Simulation summary

| compound | system | functional | formation energy (charge +1, Fermi level at VBM) [eV] | formation energy (charge 0, Fermi level at VBM) [eV] |
|---|---|---|---|---|
| baddeleyite-type TaON | F_O, in the growth regime where the defect forms most readily | r2SCAN with HSE06 band edges | -2.42 | 0.69 |